DFT results

ordered CdS0.5Te0.5 (P3m1) (+1.5% biaxial strain in the (0001) plane, other dimensions held) was studied in Stillinger-Weber (force field), where its softest optical mode frequency at q = 0 (negative if unstable) equals 71.41 cm⁻¹.

ordered Hg0.5Zn0.5Se (P3m1) was studied in LDA (remark: doubtful), where its VRH shear modulus G equals 19.59 GPa, its VRH-averaged elastic modulus E equals 53.14 GPa, its elastic stiffness constant C11 equals 83.71 GPa, its elastic stiffness constant C12 equals 50.25 GPa, its elastic stiffness constant C13 equals 43.61 GPa and its elastic stiffness constant C33 equals 115.5 GPa.

TaMnNiAl (F-43m) (on the lattice of TaMnIrAl) was studied in RPBE, where its magnetic moment equals 0.00 μB/atom.

Within MACE-MPA-0+D3(BJ) (machine-learned potential), GaAlSb2 (Cm) is found to have a θ_D from elastic constants of 249.8 K.

A nanosheet of WNI (on the lattice of WNBr) was studied in PBE (remark: doubtful), where its work function Φ equals 4.99 eV.

SiO2 (P3121) (at 9 GPa) was studied in BKS (force field), where its enthalpy referenced to the rutile-type (P4₂/mnm) polymorph equals 283.9 meV per atom.

chalcopyrite MgSiAs2 (I-42d) was studied in r²SCAN+D3(BJ), where its electron effective mass equals 0.34 m0.

Ti7NiSi8 (Cm) (-4.5% biaxial strain in the (001) plane) was studied in PBE, where its V/N equals 14.2 Å³/atom.